Formula & System & Functional & Remark & d_H-Si (new bond, final state) [Å] \\
\hline
otherwise clean Si(001) surface in its 2×1 reconstruction under −3.0% in-plane strain & reaction SiH2* → SiH* + H* (decomposition of an adsorbed fragment; the group's H moves to a surface Si atom that is bonded to its site) bridging neighbouring atoms of two dimers in one row (Si and Si), lateral cell area of 2.22 nm² & r2SCAN+rVV10 & a state with two lone dangling bonds may have a lower, spin-polarized form; its electronic state is in doubt & 1.49 \\